First-principles data

## In0.875Ga0.125Sb/In0.625Al0.375Sb on InAs0.3125Sb0.6875(110)
HSE06 + spin-orbit coupling results
calculated first layer's gap: 0.107 eV